formula, symmetry, case, theory, remark, result, experiment
Mg4MnO5, I4/m, "double counting: following, kelvin: 600", "PBEsol+DMFT at 600 K, paramagnetic", -, gap of the paramagnet by DMFT 4.0 eV; paramagnet's largest lasting local moment along one axis by DMFT 4.8 μB; largest instantaneous local moment along one axis by DMFT 4.85 μB, -
AuZn2AlPo4, I-4, -, r²SCAN+rVV10, -, density 7.71 g/cm³; cohesive energy 2.74 eV/atom; states at Fermi level 0.003 per eV per atom, -
RaCu2ThSe4, C2/m, -, DFT-r2SCAN, -, electronic permittivity by r2SCAN 6.86, -
Fe2TiAl, P4/mmm, -, DFT-r2SCAN, -, volume 12.8 Å³ per atom, -
Cs2C3O7, P2_1, -, "a learned potential, which relaxed it where DFT didn't", -, "formation energy, as a learned potential alone relaxes it -1.685 eV per atom", -
SnGeSi2S8, P-4, -, r²SCAN+rVV10, -, theoretical band gap 2.62 eV, -
Ag3Co2F7, P1, start: HSE06, G₀W₀@HSE06, -, band gap by G0W0 from HSE06 3.84 eV; least direct gap within one spin by G0W0 from HSE06 3.90 eV; splitting of the conduction edge between the spins by G0W0 from HSE06 0.00 eV; splitting of the valence edge between the spins by G0W0 from HSE06 0.06 eV, -
RbPb3, P6_3/mmc, -, DFT-r2SCAN, -, density 7.62 g/cm³; energy above competing phases 39 meV/atom; cohesive energy 2.49 eV/atom; states at Fermi level 0.42 per eV per atom, -
PbB2O4, Pbcn, -, DFT-r2SCAN, -, volume 12.5 Å³ per atom, -
Cs2(N3)Br, P4/mmm, -, G₀W₀@r²SCAN, -, "theoretical excess of the least direct gap over the band gap by G0W0, before the exciton 0.02 eV", -
B2 CoBe, -, -, DFT-r2SCAN, -, largest atomic moment 0.51 μB; magnetisation 0.31 T; size of the spin polarisation at Fermi level 64 %; lead of parallel spins over the best other order 7.3 meV per magnetic atom, -
AuAlS2, R-3m, -, DFT-r2SCAN, -, bulk modulus 88 GPa, -
KAg2AsO4, I-42m, -, DFT-PBE, -, formation energy -0.99 eV per atom, -
NaBa, Cmcm, -, DFT-PBE, -, density 2.54 g/cm³; energy above competing phases 42 meV/atom; cohesive energy 1.46 eV/atom; states at Fermi level 1.14 per eV per atom, -
AlCrO4H2, P-3m1, -, r²SCAN+rVV10, -, largest atomic moment 2.36 μB; magnetisation 0.00 T; lead of parallel spins over the best other order -57 meV per magnetic atom, -
Gd2MoO5, C2/m, -, DFT-PBE, -, net magnetic moment 0.00 μB per atom, -
Na2ZnH4, I-42d, -, DFT-PBE, -, density 1.88 g/cm³; energy above competing phases 10 meV/atom; cohesive energy 1.91 eV/atom, -
Ba2Ni5As7, P-4m2, -, DFT-r2SCAN, -, formation energy -0.55 eV per atom, -
Tl4ZrO4, C2/m, -, r²SCAN+rVV10, -, density 9.34 g/cm³; energy above competing phases 21 meV/atom; cohesive energy 4.68 eV/atom, -
CrO(SeO3), P21/m, -, DFT-r2SCAN, -, volume 13.2 Å³ per atom, -
Lu2NpSc2Pt5, Cmcm, -, DFT-r2SCAN, -, volume 20.4 Å³ per atom, -
K2SnSe3, P-1, -, DFT-HSE06, -, net magnetic moment 0.00 μB per atom, -
NaPF6, P63/m, -, DFT-r2SCAN, -, density 2.76 g/cm³; energy above competing phases 8 meV/atom; cohesive energy 4.17 eV/atom, "NaPF6 (cubic, Fm-3m): density 2.505 g/cm³"
TlNiBr3, P6_3/mmc, -, r²SCAN+rVV10, -, formation energy -0.77 eV per atom, -
Na4Ti3O6, R-3m, -, DFT-r2SCAN, -, formation energy -2.46 eV per atom, -
TlBaI3, R-3, -, HSEsol, -, theoretical least direct gap 4.14 eV; density 4.80 g/cm³; energy above competing phases 50 meV/atom, -
Sc3RhO6, R3, -, DFT-HSE06, -, theoretical least direct gap 3.86 eV, -
Sc3Tl, Pm-3m, -, DFT-r2SCAN, -, volume 23.1 Å³ per atom, -
Li2BeCO4, I-4, -, DFT-r2SCAN, -, density 2.75 g/cm³; energy above competing phases 149 meV/atom; cohesive energy 5.36 eV/atom, -
TbN, Fm-3m, -, DFT-PBE, 4f levels left out, theoretical band gap 0.00 eV, -
Ca3Ni6B2, R-3m, -, DFT-PBE, -, formation energy -0.25 eV per atom, -
Hg3ZnTe4, I-42m, -, r²SCAN+rVV10, -, volume 32.9 Å³ per atom, -